At the HSE06 (relaxed in HSE06) level, one H₂O added to a-In-Ga-O (In:Ga = 1:5), either as a molecule or as 2 OH (averaged over sites lining the voids) (remark: a learned potential made the glass; not checked against measurements, and a related check on crystals missed) shows an E(2 OH) − E(intact molecule) of -0.37 eV.